DFT results

Q: What does r2SCAN give for monoclinic GaAl3As2BiSb (space group Cm, #8)?
A: The atomic volume is 27 Å³ per atom.

Task: estimate the PBEsol result for trigonal Ru2CuAl3 (space group P3m1, #156).
Answer: lowest optical phonon frequency at Γ (imaginary shown as negative) 71.39 cm⁻¹, 300 K lattice-scattering resistivity in the basal plane 34.50 uOhm cm, ρ_c (phonon-limited, 300 K) 259.3 uOhm cm, dimensionless electron–phonon coupling λ_el-ph 0.510 and electron mean free path (EMFP) at 300 K 4.048 nm